Computed values

GGA-PBEsol gives AuBa₂As (Fm3̄m, #225) a calculated direct gap Eg,dir of 0.726 eV.
SevenNet-l3i5 (machine-learned potential) predicts that Sn₂Mg₂GeO₈ (C2, #5) has a cell volume per atom of 12.2 Å^3/atom.
evGW0@PBEsol gives Zn₈SeTe₇ (P4̄m2, #115) a calculated bandgap of 2.08 eV.
PET-MAD-S 1.6 (machine-learned potential) predicts that Zr2VC3 (Immm) has a bulk modulus B of 231 GPa.
GGA-PBEsol gives Y₂SrF₈ (C2/m, #12) (-1.5% uniaxial strain along [001]) a calculated direct gap Eg,dir of 7.209 eV.
GGA-PBEsol predicts that ZnAu (P6̄m2, #187) (on the lattice of AuAl) has a lowest Γ-point phonon frequency excluding acoustic modes (imaginary reported as negative) of 138.8 1/cm.
r²SCAN gives In2Al3As3P2 (Imm2) (at 8 GPa) a longest P bond length in the first coordination shell of 2.466 Å and a volumetric change of -8.617 %.
HSE06 gives PbSnZrBa₃O₉ (P3m1, #156) a formation energy of -2.46 eV atom⁻¹.
r²SCAN gives Zn₂SrGeP (I4mm, #107) a D_calc of 5.136 g/cm³, an average nearest-neighbour interatomic distance of 2.639 Å, a unit-cell edge length a of 3.866 Å, a c lattice constant of 13.93 Å and a mean distance between the zinc site and the 4 closest atoms of 2.525 Å.
HSE12s predicts that Sr2Cu2Al (Immm) (on the lattice of Sr2Zn2Al) has a calculated bandgap of 0.00 eV.
rVV10 gives CdSnS2 (Amm2) (on the lattice of PbSnS2) (remark: without LO-TO splitting) a highest optical phonon frequency at Γ of 224 1/cm.
PBEsol+SOC gives CoPd₂Cs₂S₄ (Fmmm, #69) a calculated bandgap of 0.00 eV.
r2SCAN+SOC gives Au₂RhLa (I4/mmm, #139) an electronic density of states near the Fermi level (within about 0.2 eV) of 0.198 states/eV per atom and a Fermi velocity averaged over the Fermi surface of 6.341 10⁵ m/s.
rVV10 predicts that Bi₂Sn₂STe₄ (P3̄m1, #164) has a formation energy of -0.31 eV atom⁻¹.
PBE0 predicts that pyrite-type SiN₂ has a calculated direct gap Eg,dir of 8.144 eV.
PET-OMat-S+D3(BJ) (machine-learned potential) gives HfAg₂BaSe₂S₂ (C2, #5) an arithmetic mean of the Voigt and Reuss shear moduli of 8.66 GPa, a VRH-averaged elastic modulus E of 24.02 GPa, a largest normal-mode wavenumber at the simulation cell's Brillouin-zone center of 356.1 1/cm, a ΔH_mix relative to BaAg₂HfSe₄ (I222) and BaAg₂HfS₄ (I222) of 3.645 meV atom⁻¹, a Poisson's ratio (Voigt–Reuss–Hill average) of 0.387 and a longitudinal sound velocity vl (polycrystalline) of 2.783 km s⁻¹.